DFT results

According to WC, the (0001) surface of Au3Ag [P63/mmc] (9.6 Å film) (remark: doubtful: it includes the strain energy of another functional's geometry) has a surface energy γ of 1.0 J/m2.

At the DFT (PBEsol) level, an Au2InZn2(100) slab [No. 127] (11.7 Å film) shows a density of states within about 0.2 eV of the Fermi energy of 0.358 states/eV per atom.

At the r2SCAN+rVV10 level, C4NO3Ti8 [No. 166] shows a density of states within about 0.4 eV of the Fermi energy of 0.370 states/eV per atom.

At the SCAN+rVV10 level, P_{Sb} in Ag3SbSe3 [No. 148] (1 in 4) (remark: doubtful: it includes the strain energy of another functional's geometry) shows a substitution energy E_sub of 1.4 eV.